Calculated properties

crystal	symmetry	case	theory	remark	result
Y4AlGaN6	P-3m1	2 + 2 superlattice	PBE	-	volume per atom 13 Å³/atom
BiSbSe3	-	2D sheet, bilayer, parallel stacking, Se above subsurface Se	HSE06	doubtful	valence band maximum below the vacuum level 5.7 eV
CuI	-	sheet	LDA	-	theoretical minimum vertical band gap 1.958 eV
GeBiSbTe4	-	2D sheet, bilayer, parallel stacking, Te over Ge	LDA	doubtful	valence band maximum below the vacuum level 5.5 eV
antimony(III) telluride	-	2D sheet, parallel bilayer, Te-on-Te stacking	MACE-MPA-0+D3(BJ) (machine-learned potential)	-	binding energy per unit area between the two layers 0.277 J m-2
AlGaB2P4	P3m1	2 + 2 superlattice	PBEsol	-	volume per atom 16 Å³/atom
rhombohedral CdZnSeTe	R3m	-	PBEsol	-	volume per atom 28 Å³/atom
trigonal ZrCrCN	P3m1	-	PBEsol	-	mean density of states in a window of roughly ±0.4 eV centred on E_F 0.682 states/eV per atom; spin polarisation in the vicinity of the Fermi level 50.75 %; largest single-site spin moment (m_max) 1.398 Bohr magnetons
tetragonal Mg2Zn2SSe2Te	P-42_1m	(2,2) superlattice	PBE	-	direction-averaged hole mass m_h (harmonic mean) 0.421 m_e
NbOS	-	2D sheet, bilayer, 180° twist, O above a hollow site	optB86b-vdW	-	theoretical band gap 0.0 eV
In2TeSe	-	sheet, two layers, turned 180°, Se over Te	optB88-vdW	-	theoretical minimum vertical band gap 0.655 eV
rhombohedral ScInGaAlO6	R3	(1,1) superlattice	WC	-	m_e* 0.35 m_e
hexagonal PbGeC2	P6_3mc	-	PBE+D3(BJ)	-	heat of formation 1.1 eV atom⁻¹
LiMg	P-6m2	1 + 1 superlattice	LDA (VWN)	-	mean density of states in a window of roughly ±0.4 eV centred on E_F 0.458 states/eV per atom
monoclinic tantalum diphosphide	C2/m	-	LDA	-	theoretical band gap 0.0 eV
tin(IV) sulfide	-	2D sheet	r2SCAN+D3(BJ)	-	conduction band minimum below the vacuum level 5.1 eV
Cu2OS	P-4m2	-	PBEsol	-	heat of formation -0.4 eV atom⁻¹
monoclinic ZrTiTa2Si3Ge	Pm	(1,1) superlattice	PBE	-	mean interatomic distance between titanium and its 11 nearest neighbouring atoms 2.853 angstrom; mean interatomic distance between zirconium and its 11 nearest neighbouring atoms 2.903 angstrom
tetragonal Mg4SiGe	P4/nmm	(2,2) superlattice	PBE	-	volume per atom 22 Å³/atom
hexagonal BaAgBi	P6_3/mmc	-	PBEsol	-	heat of formation -0.7 eV atom⁻¹
3R-MoSSe	R3m	-	optB88-vdW	-	direction-averaged hole mass m_h (harmonic mean) 0.846 m_e
tungsten dioxide	-	2D sheet, bilayer, 180° twist, O above a hollow site	rev-vdW-DF2	-	a 2.831 angstrom; mean nearest-neighbour distance 2.051 angstrom; vertical distance between the top and bottom atoms 7.503 angstrom; interlayer separation d (center to center) 5.024 angstrom
GeSSe	-	2D sheet, parallel bilayer, Se-on-Se stacking	PBE+D3(BJ)	-	binding energy per unit area between the two layers 0.351 J m-2
WSeTe	-	2D sheet, double layer, interlayer rotation 180°, Te at the W top site	PW91	doubtful	valence band maximum below the vacuum level 5.3 eV